compound & symmetry & theory & result \\
\hline
Ta$_{5}$Ga$_{3}$ & #140 & r2SCAN & unscreened plasma energy of free electrons 2.74 eV; least unscreened plasma energy over polarisations 2.03 eV; lowest plasmon 20.40 eV; sunlight absorbed by an opaque piece 45 %; daylight through a 10 nm film 23 %; width of hyperbolic range 0.00 eV \\
WRh$_{6}$Zn$_{5}$ & #65 & r2SCAN & unscreened plasma energy of free electrons 3.44 eV; least unscreened plasma energy over polarisations 3.13 eV; lowest plasmon 14.35 eV; sunlight absorbed by an opaque piece 43 %; daylight through a 10 nm film 16 %; width of hyperbolic range 0.00 eV \\
Th2Zn17-type Dy$_{2}$Zn$_{17}$ & - & r2SCAN & unscreened plasma energy of free electrons 4.46 eV; least unscreened plasma energy over polarisations 4.37 eV; lowest plasmon 12.70 eV; plasmonic quality −ε1/ε2 at 633 nm 0.01; sunlight absorbed by an opaque piece 35 %; daylight through a 10 nm film 14 % \\
PdPtB & #31 & r2SCAN & unscreened plasma energy of free electrons 5.64 eV; least unscreened plasma energy over polarisations 4.39 eV; lowest plasmon 21.76 eV; sunlight absorbed by an opaque piece 47 %; daylight through a 10 nm film 25 %; width of hyperbolic range 0.07 eV \\
Sr$_{2}$NiSn$_{3}$ & #69 & r2SCAN & unscreened plasma energy of free electrons 3.04 eV; least unscreened plasma energy over polarisations 2.05 eV; lowest plasmon 11.61 eV; sunlight absorbed by an opaque piece 55 %; daylight through a 10 nm film 34 %; width of hyperbolic range 0.00 eV \\
ZrNb$_{2}$Mo & #123 & r2SCAN & unscreened plasma energy of free electrons 6.16 eV; least unscreened plasma energy over polarisations 5.53 eV; lowest plasmon 10.26 eV; plasmonic quality −ε1/ε2 at 633 nm 0.19; sunlight absorbed by an opaque piece 34 %; daylight through a 10 nm film 17 % \\
Nb3VB7 & Cmcm & r2SCAN & unscreened plasma energy of free electrons 3.71 eV; least unscreened plasma energy over polarisations 3.24 eV; lowest plasmon 23.20 eV; plasmonic quality −ε1/ε2 at 633 nm 0.18; sunlight absorbed by an opaque piece 36 %; daylight through a 10 nm film 21 % \\
CaAg3Al & P63/mmc & r2SCAN & unscreened plasma energy of free electrons 4.50 eV; least unscreened plasma energy over polarisations 4.02 eV; lowest plasmon 7.37 eV; plasmonic quality −ε1/ε2 at 633 nm 1.2; sunlight absorbed by an opaque piece 28 %; daylight through a 10 nm film 34 % \\